PBEsol run on Sn5SiGe6 (P1), Ga substituting for Sn (next to 3 Ge and 1 Sn), 1 in 10 finished: average DOS within approximately ±0.4 eV of the Fermi level = 0.163 states/eV per atom
PBEsol run on intermetallic Pt2NiCuAl6 (P3m1), V_Al^0 (next to 3 Cu and 3 Pt), 30-atom cell finished: average DOS within approximately ±0.4 eV of the Fermi level = 0.245 states/eV per atom